First-principles data

When In₂Au₄BiSb in Amm2, no. 38 (1 + 1 superlattice) is calculated with r2SCAN+D4, the electronic density of states near the Fermi level (within about 0.4 eV) is 0.369 states/eV per atom.
We ran DD-PBE0 on BeAl₂Te₄ in I4̄, no. 82 and found that its calculated energy gap is 2.4 eV.
We ran PET-MAD-S 1.6 (machine-learned potential) on AgGa₃P₂Se₂ in P4̄m2, no. 115 and found that its formation energy from the elements is -0.5 eV/atom.
We ran r2SCAN meta-GGA on Cs₂CeI₅Br in Cm, no. 8 and found that its lattice parameter along the a axis is 14.40 Å, its b-axis lattice constant is 8.435 Å, its unit cell dimension c is 6.919 Å, its mass per unit volume is 4.431 g/cm³, its average nearest-neighbour interatomic distance is 3.184 Å and its interaxial angle β in the conventional cell is 92.12 deg.
When PbHfO3 in Amm2 is calculated with LAK (remark: doubtful: it includes the strain energy of another functional's geometry), the formation energy from the elements is -2.9 eV/atom.
We ran DFT (PBEsol) on HfZrN2O in I4mm and found that its calculated energy gap is 1.7 eV.
We ran r2SCAN meta-GGA on MgCdC₃ in P2/m, no. 10 (1 + 1 superlattice) and found that its median photon energy hν for optical transitions is 4.019 eV.
We ran HSE06 hybrid DFT on ZnCdTi₂O₆ in R3, no. 146 (2 + 2 superlattice) and found that its mass per unit volume is 5.669 g/cm³, its average nearest-neighbour interatomic distance is 1.910 Å, its lattice parameter along the a axis is 5.220 Å, its unit cell dimension c is 27.52 Å, its average distance d_avg from Zn to the 6 nearest atoms is 2.170 Å and its average distance d_avg from Cd to the 6 nearest atoms is 2.319 Å.
We ran HSE06 hybrid DFT on InS in Pnnm, no. 58 and found that its optical absorption threshold at 10 per micron is 2.771 eV, its power reflection coefficient at 589 nm is 25.55 %, its index of refraction n for 589 nm light is 3.044, its imaginary part of the refractive index at 589 nm is 0.000, its index of refraction n for 193 nm light is 1.946 and its imaginary part of the refractive index at 193 nm is 2.050.
We ran GFN1-xTB (tight binding) on ZrSe2 in R3m (remark: doubtful: it relaxed to a cell whose proportions differ from the given one's by over 8%) and found that its V/N is 24 Å3/atom.
We ran DFT (PBEsol) on Ga₄AsPSb₂ in C2/m, no. 12 (1 + 1 superlattice) and found that its V/N is 20 Å3/atom.
When Cd₂ZnHgS₄ in Pm, no. 6 (1 + 1 superlattice) is calculated with DFT-LDA, the m_e* is 0.09 m0.